Sn$_{2}$NiAg$_{5}$ (Pm, monoclinic) was studied in PBEsol, where its E$_{f}$ equals -0.01 eV/atom. TiHfSnCaO$_{6}$ (F$\bar{4}$3m, cubic) was studied in PBE (remark: doubtful: it includes the strain energy of another functional's geometry), where its E$_{f}$ equals -2.76 eV/atom.